When AlN:Mg,Zr (8.33 and 8.33 cat%, respectively), layered hexagonal structure with the layers fixed flat (epitaxially strained to the (0001) plane of the wurtzite phase at -1% biaxial strain, single Al40Mg4Zr4N48 SQS) is calculated with HSE06 on r2SCAN+rVV10 geometries (remark: this method missed its lab check), the calculated E_gap (counting any defect levels) is 2.76 eV. When the (Si_Ga + V_P) complex in GaP (charge -1, spin 1/2, about C1 symmetry, nucleus: P with 4 Ga at 2.35 to 2.40 Å, 2.4 Å from the atom with the most spin, mean of 2 alike) is calculated with r2SCAN on HSE06 geometries (remark: a lower, rearranged state exists; the isotropic part lacks core polarization), the ³¹P isotropic hyperfine interaction a_iso is 104 MHz and the ³¹P anisotropic hyperfine coupling constant b (A∥ = a + 2b) is 12.0 MHz. We ran r2SCAN on an O atom (bonded to 1 In and 3 Zn; 3.41 Å from the defect) at an O vacancy holding one H (charge +1; as H on metal; the missing O was bonded to 1 In and 3 Zn; nearest metals Zn at 2.0 Å, In at 2.2 Å, Zn at 2.3 Å, In at 3.0 Å and Zn at 3.1 Å) in amorphous ternary oxide containing indium and zinc in a mole ratio of 1 to 1 (remark: such values missed their lab check; a learned potential made the glass; includes a lasting rearrangement of the glass) and found that its ¹⁷O C_Q is 1.92 MHz and its η (EFG) is 0.17. When the band of the skeletal bend at CH bonded to two C and Hf (mixed with the bend of CH bonded to two C and Hf; skeletal bend at Hf bonded to 11 C and O; the higher in wavenumber of 2 such; 4 modes per cell) at the reacting site after the step O-H* + HfCp2Me2 → O-Hf(C5H5)2Me* + CH4 on OH-terminated α-cristobalite SiO2(101) with 4.9 single Si-OH groups per nm² (in-plane cell area of 1.6 nm²) is calculated with r2SCAN+rVV10 (remark: the product may have lower forms), the contribution of the assigned motion to the band is 59 %. When the ligand transfer F* + SnCl4 → Cl* + SnFCl3, which hands Cl to a top La atom (originally bonded to 9 F) on LaF3(0001) surface (surface area of 1.33 nm² per cell) is calculated with rev-vdW-DF2//r2SCAN+rVV10 (remark: r2SCAN+rVV10 missed its lab check on barriers; a lower path may exist), the reaction barrier with respect to the adsorbed reactant is 1.04 eV, the apparent activation barrier relative to the separated reactants is 0.09 eV, the reverse barrier from the adsorbed products is 0.79 eV and the overall activation energy with desorption included, taken as the largest climb from any state to a later one is 1.18 eV. We ran r2SCAN+rVV10 on a loss peak (mostly the scissor of NH2 bonded to Si) in the infrared difference spectrum (after less before, reacting groups only, field normal to the surface, 20 cm-1 line width) of the step N-H* + HfI4 → N-HfI3* + HI on (0001) surface of β-Si3N4 bearing 6.0 NH2 and 6.0 NH per square nanometer (in-plane cell area of 1.5 nm²) (remark: not checked against measurements; the product may have lower forms) and found that its loss of infrared intensity per cell, expressed as that of a single line of equal height is 200 km/mol. We ran r2SCAN ΔSCF on r2SCAN+rVV10 geometries on an O atom (in C2H7InNO; bonded to H and In) of the adsorbed product of the step O-In(NMe2)2* + H2O → O-In(NMe2)(OH)* + HNMe2 (earlier: In(NMe2)3 monomer binds at O-H and loses NMe2 as HNMe2) on hydroxylated wurtzite ZnO(0001), with 5.6 bridging OH per nm² (coverage 0.92 per nm²) (remark: not checked against measurements; the slab has an unscreened polarization field; the product may have lower forms) and found that its O 1s binding energy shift relative to O bonded to 2 H in gas-phase H2O is -5.80 eV, its initial-state contribution to the O 1s core-level shift relative to O bonded to 2 H in gas-phase H2O is -2.66 eV and its O 1s core-level shift minus its initial-state part, relative to O bonded to 2 H in gas-phase H2O is -3.14 eV. When the (Au_Si + Se_Si) complex in Si (charge 0, spin 1/2, about Cs symmetry, nucleus: Si with 3 Si at 2.32 to 2.36 Å and 1 Au at 2.37 Å, 2.37 Å from the atom with the most spin, mean of 2 alike) is calculated with HSE06 (remark: sensitive to the k-mesh; the isotropic part lacks core polarization), the isotropic hyperfine constant a(²⁹Si) is -112 MHz and the ²⁹Si anisotropic HFCC A_aniso (A∥ = A_iso + 2A_aniso) is -22.1 MHz.